First-principles data

SevenNet-l3i5+D3(BJ) (machine-learned potential) gives PtS4Se2Sn2 in C2/m, #12 (remark: without LO-TO splitting) a highest Γ-point phonon frequency of 306 1/cm.
SevenNet-0 (machine-learned potential) predicts that In3PSb2 in Imm2, #44 (remark: without LO-TO splitting) has a highest Γ-point phonon frequency of 276 1/cm.
PET-MAD-S 1.6 (machine-learned potential) gives ordered Ta0.5Nb0.5N in P-6m2, #187 (remark: without LO-TO splitting) a highest Γ-point phonon frequency of 669 1/cm.
PET-MAD-S 1.6 (machine-learned potential) gives As2GaIn2P in Cm, #8 (remark: without LO-TO splitting) a highest Γ-point phonon frequency of 335 1/cm.